Task: estimate the ωB97M-V/SMD//B3LYP-D4 with no outer waters result for aqueous [SbF3(OH)2]²⁻ (distorted square pyramidal, singlet).
Answer: highest occupied orbital eigenvalue εH -8.505 eV, LUMO energy (may be a diffuse state) 1.185 eV, implicit-solvent free energy of solvation -874.9 kJ/mol and magnitude of the dipole moment with the center of mass as origin 3.25 D